DFT results

According to DFT (r2SCAN), a Ga dangling bond (backed by three N) near the interface of SiO2 on the polar faces of GaN (0.7 Å into the GaN from interface 1, the Ga face, (0001), of GaN against SiO2, total charge 0, reaction: among the atoms of Ga-H + HF, a step that breaks Ga-O and F-H and forms Ga-F and H-H) (remark: one path at one site in one model; a more direct path may be much lower; the H2 is bound to the site; an end point may not be fully relaxed; the top is that of the reactants' approach, before the bond breaks; more than one step, with one saddle converged; not checked against measurements) has an energy of the transition state relative to the neutral passivated site alone and HF in the gas of 0.07 eV.

At the hybrid DFT (HSE06) level, a Ge3≡Ge• dangling bond near the HfO<sub>2</sub>/Ge(001) interface (0.7 Å into the Ge from interface 2, the lower (001) face of Ge against HfO2, total charge 0, reaction: Ge-H + HF → Ge-F + H2) (remark: one path at one site in one model; an end point may not be fully relaxed; more than one step, with one saddle converged; HSE06 and r2SCAN have different tops; not checked against measurements) shows an energy of the transition state relative to the neutral passivated site alone and HF in the gas of 0.43 eV.